According to DFT (LDA), TaW3Se8 [Pmm2] has an electronic DOS in a window of about ±0.4 eV centered on the Fermi energy of 0.291 states/eV per atom.
According to DFT-r2SCAN, orthorhombic intermetallic Ir$_3$Fe$_3$Ni [No. 63] (remark: doubtful) has an electronic DOS in a window of about ±0.4 eV centered on the Fermi energy of 0.845 states/eV per atom and a maximum atom-resolved spin moment of 2.989 μB.
According to DFT-r2SCAN, orthorhombic Y$_3$Li$_4$Ge$_4$ (yttrium lithium germanide) [No. 71] has an electronic DOS in a window of about ±0.4 eV centered on the Fermi energy of 0.224 states/eV per atom.
At the DFT-r2SCAN level, tetragonal intermetallic RuRh$_2$In$_3$ [No. 123] (remark: doubtful: the average over energy may be far from the value at the Fermi level itself, and can even change the other way) shows an electronic DOS in a window of about ±0.4 eV centered on the Fermi energy of 0.410 states/eV per atom.
At the DFT-PBEsol level, Pb4P5N3 [R3] shows an electronic DOS in a window of about ±0.4 eV centered on the Fermi energy of 0.337 states/eV per atom.
At the DFT-PBEsol level, tetragonal Au$_4$S$_3$ (gold sulfide) [No. 141] shows an electronic DOS in a window of about ±0.4 eV centered on the Fermi energy of 0.417 states/eV per atom.
At the DFT-PBEsol level, monoclinic C3 Ge1 Si7 Sn1 [No. 8] shows an electronic DOS in a window of about ±0.4 eV centered on the Fermi energy of 0.200 states/eV per atom.
According to DFT-r2SCAN, hexagonal intermetallic U$_2$Co$_3$Al [No. 194] has an electronic DOS in a window of about ±0.4 eV centered on the Fermi energy of 1.363 states/eV per atom.
According to DFT-r2SCAN, hexagonal LaCuSb (lanthanum copper antimonide) [No. 194] (at the lattice parameters of LaAuSb) has an electronic DOS in a window of about ±0.4 eV centered on the Fermi energy of 0.138 states/eV per atom.
At the WC level, monoclinic Cu1 La2 O1 P2 [No. 12] (-0.5% equibiaxial strain in (001)) shows an electronic DOS in a window of about ±0.4 eV centered on the Fermi energy of 0.154 states/eV per atom.
According to AM05, hexagonal Ti$_4$InO$_3$ (titanium indium oxide) [No. 194] (at the lattice parameters of Ti$_4$InN$_3$) has an electronic DOS in a window of about ±0.4 eV centered on the Fermi energy of 0.595 states/eV per atom.
According to DFT (LDA), hexagonal intermetallic PtPd$_{15}$ [No. 187] has an electronic DOS in a window of about ±0.4 eV centered on the Fermi energy of 1.924 states/eV per atom.
At the DFT-PBEsol level, trigonal C2 Cr1 Mo2 N2 Nb1 [No. 164] shows an electronic DOS in a window of about ±0.4 eV centered on the Fermi energy of 0.403 states/eV per atom.
At the DFT-r2SCAN level, Ti4GeN2 [Cmcm] shows an electronic DOS in a window of about ±0.4 eV centered on the Fermi energy of 0.478 states/eV per atom.
According to DFT-HSE06, trigonal intermetallic IrNi$_3$Au$_6$Al$_2$ [No. 156] has an electronic DOS in a window of about ±0.4 eV centered on the Fermi energy of 0.401 states/eV per atom.
According to r2SCAN+rVV10, monoclinic C3 N1 Si2 Ti8 [No. 8] (+3% shear deformation between [001] and [010]) has an electronic DOS in a window of about ±0.4 eV centered on the Fermi energy of 0.437 states/eV per atom, an E(ε) − E(0) of 5.433 meV per atom and a τ of 4.665 GPa.
According to DFT-r2SCAN, rhombohedral Sc$_8$ZrN$_6$ (scandium zirconium nitride) [No. 148] (at 3 GPa) has an electronic DOS in a window of about ±0.4 eV centered on the Fermi energy of 0.352 states/eV per atom.
According to DFT-PBEsol, tetragonal intermetallic Fe$_7$Pt$_2$Co$_5$ [No. 123] has an electronic DOS in a window of about ±0.4 eV centered on the Fermi energy of 0.844 states/eV per atom, a spin polarisation in the vicinity of the Fermi level of -53.77 % and a maximum atom-resolved spin moment of 2.781 μB.
According to BEEF-vdW, monoclinic intermetallic Ni$_4$CuAgIn$_6$ [No. 10] has an electronic DOS in a window of about ±0.4 eV centered on the Fermi energy of 0.493 states/eV per atom.
According to AM05, orthorhombic intermetallic Hf$_4$Fe$_3$Pt [No. 47] (FM) has an electronic DOS in a window of about ±0.4 eV centered on the Fermi energy of 0.738 states/eV per atom, a spin polarisation in the vicinity of the Fermi level of 25.52 % and a maximum atom-resolved spin moment of 0.851 μB.
According to DFT (LDA), tetragonal intermetallic MnPd [No. 123] has an electronic DOS in a window of about ±0.4 eV centered on the Fermi energy of 0.770 states/eV per atom, a maximum atom-resolved spin moment of 3.213 μB, a magnetocrystalline anisotropy energy (positive for an easy axis) of -0.193 meV per atom, a K$_u$ of -2.330 MJ/m³ and a m$_L$ (most magnetic element) of 0.026 μB. When MnPd (CuAuI type, P4/mmm) is measured, the ordered moment is 4.4 μB (for Mn, 298 K, neutron diffraction).
At the DFT-HSE06 level, trigonal Sr$_3$NbFe$_2$O$_9$ (strontium niobium iron oxide) [No. 164] shows an electronic DOS in a window of about ±0.4 eV centered on the Fermi energy of 0.087 states/eV per atom and a spin polarisation in the vicinity of the Fermi level of 99.95 %.
At the DFT-HSE06 level, orthorhombic TaNb$_2$WTe$_8$ (tantalum niobium tungsten telluride) [No. 44] shows an electronic DOS in a window of about ±0.4 eV centered on the Fermi energy of 0.521 states/eV per atom.
According to DFT-r2SCAN, monoclinic HfTaNb$_2$O$_8$ (hafnium tantalum niobium oxide) [No. 12] has an electronic DOS in a window of about ±0.4 eV centered on the Fermi energy of 0.501 states/eV per atom.